DFT results

A neutral Hf interstitial in Hf3AlCN (P-3m1) (48-atom cell, from the pure elements) was studied in MACE-MPA-0 (machine-learned potential), where its defect formation energy equals 1.65 eV.
A neutral vacant Cu site in Nb5Pt4Cu (No. 123) (40-atom supercell, referenced to the pure elements) was studied in r²SCAN+SOC (remark: doubtful), where its defect formation energy equals 2.27 eV.